polar orthorhombic (Pca21) Hf0.5Zr0.5O2 with Yb on 12.5% of the cation sites and compensating vacancies on 3.12% of the O sites, stress-free, one quasi-random Hf14Zr14Yb4O62 cell, uniform polarization reversal with oxygen crossing the cation planes, through Pbcm by r2SCAN+rVV10 (remark: not checked against measurements) → energy barrier for polarization reversal 169.9 meV per formula unit, energy of the switched state referenced to the as-built state, dopants staying on the same sites 18.4 meV per formula unit, switched charge density along c divided by two (P_s) 70.6 μC cm⁻²
Ca-doped polar orthorhombic HfO₂ (Pca2₁) with Ca on 3.12% of cation sites and charge-compensating vacancies on 1.56% of O sites, (111) epitaxial film, biaxial strain of -1%, alloy modelled by one Hf₃₁CaO₆₃ SQS, spatially uniform switching by oxygen transit through the metal planes, via Pbcm by PBEsol (remark: not checked against measurements) → energy barrier for polarization reversal 160.0 meV per formula unit, energy of the switched state referenced to the as-built state, dopants staying on the same sites 0.2 meV per formula unit, switched charge density along c divided by two (P_s) 65.4 μC cm⁻²